- Al (space group Fm-3m, no. 225), randomly distributed substitutional Mg on Al sites, c = 12.0/100 per lattice site, no phonons, direction-averaged: LDA + Kubo-Greenwood on PBEsol geometries residual resistivity 4.4 μΩ cm, residual resistivity per defect concentration 0.37 μΩ cm per % of sites
- Ru (space group P63/mmc), randomly placed Pd atoms on Ru sites, 12.0 per 100 lattice sites, atoms at rest, averaged over directions: LDA + Kubo-Greenwood on PBEsol geometries residual resistivity 22.9 μΩ cm, residual resistivity per defect concentration 1.9 μΩ cm per % of sites